Computed values

crystal & theory & remark & binding energy between a solute atom and a vacancy [eV] & barrier height of the exchange jump [eV] & relaxation volume per solute atom [Å^3] \\
\hline
solute Pb in host Ag (T = 100 °C, −0.8 GPa applied) & DFT (PBEsol) & positive pressure is hydrostatic tension & 0.259 & 0.334 & 8.71 \\